monoclinic AlGa$_3$InP$_5$ (No. 8) | PET-OMat-S (machine-learned potential) | formation energy: -0.41 eV per atom
tetragonal NbLaPb$_2$O$_6$ (No. 87) | r²SCAN | formation energy: -2.45 eV per atom
cubic Zr$_3$GeO$_8$ (No. 215) | LDA | formation energy: -3.43 eV per atom
A15 V3Sb (Pm-3n) | AM05 | formation energy: -0.24 eV per atom
triclinic Ba$_4$As$_9$P$_3$ (No. 1) | r²SCAN | formation energy: -0.78 eV per atom
orthorhombic Ag$_2$LuLaO$_2$ (No. 74) | MACE-MPA-0 (machine-learned potential) | formation energy: -2.13 eV per atom
alpha-titanium tribromide | rVV10 | formation energy: -1.51 eV per atom; vs expt.: formation enthalpy = -546.4 kJ/mol, or -1.416 eV/atom (298 K)
Ti5CrSe6 (P-31m) | LDA (remark: doubtful: it includes the strain energy of another functional's geometry) | formation energy: -1.03 eV per atom
tetragonal Na$_2$KCsTe$_2$ (No. 99) | PET-OMat-S (machine-learned potential) | formation energy: -1.02 eV per atom
tetragonal Ti$_2$BaNaO$_6$ (No. 123) | LDA | formation energy: -3.06 eV per atom
monoclinic Ga$_2$B$_2$N$_2$SbAs (No. 8) | r²SCAN | formation energy: -0.11 eV per atom
tetragonal Mg$_5$STe$_4$ (No. 82) | PBEsol | formation energy: -0.93 eV per atom
tetragonal AgLiCl$_2$ (No. 122) | SevenNet-l3i5+D3(BJ) (machine-learned potential) | formation energy: -1.20 eV per atom
trigonal Pb$_2$MgSSe$_2$ (No. 164) | PBEsol | formation energy: -0.76 eV per atom
tetragonal RhSrSi$_3$ (No. 107) | r²SCAN | formation energy: -0.62 eV per atom
K2MgSnS4 (I-42m) | PBEsol | formation energy: -1.07 eV per atom
tetragonal Rh$_2$Cu (No. 139) | HSE06 | formation energy: 0.08 eV per atom
cubic Ag$_5$Ca (No. 216) | MACE-MPA-0 (machine-learned potential) | formation energy: -0.18 eV per atom
tetragonal PdPtMn$_2$ (No. 123) | PBEsol (remark: not the ground state) | formation energy: -0.16 eV per atom
trigonal SnZrSe$_3$Te (No. 156) | r²SCAN (remark: doubtful: it includes the strain energy of another functional's geometry) | formation energy: -0.90 eV per atom
LiLa2CuO2Se2 (P-4m2) | rMS-RPBEl | formation energy: -2.18 eV per atom
triclinic LiCdBO$_3$ (lithium cadmium borate) (No. 2) | r²SCAN | formation energy: -2.15 eV per atom
MgCrTeO6 (P312) | PBEsol | formation energy: -1.73 eV per atom
Al7P2N3Sb2 (R3m) | PET-MAD-S 1.6 (machine-learned potential) | formation energy: -0.53 eV per atom
hexagonal SnCuNb (No. 194) | PET-OMAD-S (machine-learned potential) | formation energy: -0.05 eV per atom
orthorhombic GaInNAs (No. 31) | PBEsol | formation energy: -0.11 eV per atom
tetragonal Mo$_5$W$_3$ (No. 123) | MACE-MPA-0 (machine-learned potential) | formation energy: 0.00 eV per atom
orthorhombic TiInF$_5$ (No. 44) | r²SCAN+SOC | formation energy: -3.12 eV per atom
trigonal PtNbHfS$_6$ (No. 156) | HSE06 (remark: doubtful: it includes the strain energy of another functional's geometry) | formation energy: -1.07 eV per atom
tetragonal SnInAu$_2$Ba (No. 119) | r²SCAN+SOC | formation energy: -0.64 eV per atom
LaCuPdIn (R3m) | HSE06 (remark: doubtful: it includes the strain energy of another functional's geometry) | formation energy: -0.64 eV per atom
tetragonal Au$_2$MgSe$_4$ (No. 88) | optPBE-vdW (remark: doubtful: it includes the strain energy of another functional's geometry) | formation energy: -0.37 eV per atom